First-principles data

When Pt incorporated on the Si sublattice in alpha-quartz silicon(IV) oxide [P3₂21, trigonal] (overall spin moment 1 μB when the defect charge is -3, 0 μB when it is -4) is calculated with r2SCAN (remark: one charge is never the lowest (negative U); an unsure charge correction), the mass-weighted displacement ΔQ between the charge states (-3/-4) is 4.13 amu^½ Å and the largest displacement of an atom between the charge states (-3/-4) is 0.59 Å. We ran r2SCAN on an In atom (bonded to 5 O and 1 H; to 6 O without the defect; 2.09 Å from the defect) at an O vacancy holding two H (charge +2; as one H on metal and a hydroxyl; the missing O was bonded to 3 In and 1 Zn; nearest metals In at 2.0 Å, Zn at 2.1 Å, In at 2.3 Å, In at 2.7 Å and Ga at 3.1 Å) in non-crystalline In–Ga–Zn oxide with [In]:[Ga]:[Zn] = 4:2:3 (remark: not checked against measurements; a learned potential made the glass; without the cell's charged background, about 0.2 eV higher per unit of positive charge; with the core hole its sign may differ) and found that its initial-state In 1s binding-energy shift (relative to its element's mean in the defect-free film) is 0.30 eV and its initial-state In 1s binding-energy shift (relative to the same atom without the defect) is 0.27 eV. When Zr–O bond cleavage in Zr(OH)₂F-OZr(OH)₃ (a cluster model of ZrO₂) by F⁻ in aqueous solution (1 M etchant, 3 extra explicit solvent waters, competing path to the lowest found, bond from metal to incoming group forms first) is calculated with PBE0-D3(BJ)/SMD//B3LYP-D4 (remark: this method missed its lab check; the metal has fewer neighbors than in many solids, so may react far more easily than its film; the metal may hold too few waters; ωB97M-V's barriers on metals are below measured ones; forms with a further bridge, which can be much lower, were left out), the Gibbs energy barrier at 25 °C (largest rise from the reactants or any minimum reached first) is 50.8 kJ/mol. When the gas-phase dissociative ionization e⁻ + TaF4(SMe) → TaF3(SMe)⁺ + F + 2 e⁻ is calculated with ωB97M-V//ωB97X-D3(BJ) (remark: not checked against measurements), the thermochemical threshold energy at 0 K is 12.92 eV.